DFT results

## CaTlO6Br (space group P312, no. 149)
r2SCAN+D3(BJ)-ATM results
remark: doubtful
hole effective mass m_h* harmonically averaged over directions: 3.918 mₑ

## Mg2ZnO3 (space group Immm)
vdW-DF-cx results
E_form: -2.02 eV/atom